First-principles data

Compound & Space group & Theory & Calculated band gap [eV] \\
\hline
Cr4Pd & Fmmm & HSEsol & 0.0 \\